First-principles data

Crystal; Symmetry; Method; Height above the crystal of the lowest other structure that a search finds, as a learned potential, and not DFT, relaxes both [meV per atom]
Li₂MgS₂; P4̄m2; a learned potential; -60
α-Fe2O3; R-3c; a learned potential; 21